At the transition-state theory on r²SCAN+rVV10 (no better than guessing on published processes) level, the initial uptake of tricarbonyl(trimethylenemethane)ruthenium after the inhibitor acetylacetone (enol) (100 Pa; a layer with a one-molecule gap in each cell wherever it stays) on clean Pt(111) compared with amorphous SiO$_2$ with an OH density of 4.1 nm⁻² (precursor supplied at 10 Pa) (remark: this method missed its lab check on sticking probabilities; first steps on ideal surfaces, not a film's selectivity; one patch of a glass that a learned potential made; the reference surface relaxed to a lower form; the slab has a lower form; this approach missed its lab check on selectivity; uptake on Pt(111) may be too high) shows a log10 of the relative uptake rate on Pt(111) versus SiO$_2$ at 150 °C of 7.6.